Calculated properties

## Rh-Pt-Al compound RhPt3Al4 [#146], neutral Vac_Al defect (next to 6 Al, 6 Pt and 1 Rh), 32-atom simulation cell
r2SCAN results
mean outward shift of the defect site's first shell of neighbours: -0.026 Å
largest shift of a host atom: 0.066 Å

## SrZnSi (strontium zinc silicide) [#194], neutral Vac_Sr defect, 24-atom simulation cell
HSE06 results
density of states within about 0.4 eV of the Fermi level: 0.310 states/eV per atom

## bismuth oxyselenide [#15], (100) facet, 16.5 Å thick film
WC results
electron affinity: 3.06 eV

## Y-Ni-Al compound YNiAl5 [#123], Hf_Y defect, substitution level 1/4
TM results
density of states within about 0.4 eV of the Fermi level: 0.332 states/eV per atom

## c-hafnium(IV) nitride
DSH results
calculated widest gap near the Fermi level: 1.950 eV
calculated gap between filled and empty levels: 1.950 eV
lab value: band gap = 1.8 eV (cubic Th3P4 type, nearly direct; spectroscopy combined with theory, soft X-ray spectroscopy)

## BeHg2PbS4 [P-42m]
SCAN results
hole mass (harmonic mean over directions): 0.612 m_e
median energy of the optical transitions: 4.462 eV

## TiTa2Te4 [C2/m]
optPBE-vdW results
magnetic moment: 0.16 μB per atom

## Cu-Al compound Cu2Al3 [#164], Pb_Cu defect, substitution level 1/12
PBEsol+D3(BJ) results
remark: doubtful: it includes the strain energy of another functional's geometry
substitution energy: 3.42 eV